{"compound": "cubic SrTiO3 (Pm-3m) with a 2.08% F fraction on the O sublattice (1.0×10²¹ cm⁻³)", "system": "periodic dopants in charge state q = 0, undoped lattice parameters from r2SCAN, w/o SOC", "method": "HSE06 on r2SCAN geometries", "remark": "not checked against measurements", "calculated Eg (undoped host) [eV]": 3.306}